DFT results

amorphous In-Ga-O with In:Ga = 1:2, O atom (bonded to 3 Ga; 2.05 Å from the defect) at interstitial H (charge +1; as a hydroxyl; nearest metals Ga at 2.5 Å, In at 2.6 Å, Ga at 2.7 Å, Ga at 2.8 Å and In at 3.2 Å)
functional: DFT (r2SCAN)
remark: such values missed their lab check; a learned potential made the glass
nuclear quadrupole coupling constant C_Q of ¹⁷O: 5.50 MHz
EFG tensor asymmetry: 0.52

amorphous In-Ga-Zn oxide (In:Ga:Zn = 3:2:1), O atom (bonded to 1 In and 2 Ga; 3.54 Å from the defect) at an O vacancy with one H 2.4 Å away (charge -1; as H on metal; the missing O was bonded to 1 In, 1 Ga and 2 Zn; the metals nearest to the vacant site are In at 1.7 Å, In at 1.9 Å, Ga at 2.5 Å, In at 2.5 Å and In at 3.4 Å)
functional: LAK on r²SCAN geometries
remark: such values missed their lab check; a learned potential made the glass; it may ionize in a larger cell; metals trap two of the electrons, and in HSE06 such forms are almost never as stable as charge +1
nuclear quadrupole coupling constant C_Q of ¹⁷O: 5.25 MHz